When Ac2CdTe4 (Fd-3m) is calculated with r2SCAN+rVV10, the shear modulus is 11 GPa and the Young's modulus is 29 GPa.
We ran r2SCAN+rVV10 on ordered Mg0.25Hg0.75Se (#121) and found that its shear modulus is 13 GPa and its Young's modulus is 37 GPa.
When tricalcium tungstate (#148) is calculated with r2SCAN meta-GGA, the shear modulus is 53 GPa and the Young's modulus is 138 GPa.
We ran r2SCAN+rVV10 on SnClF3 (#129) and found that its shear modulus is 23 GPa and its Young's modulus is 58 GPa.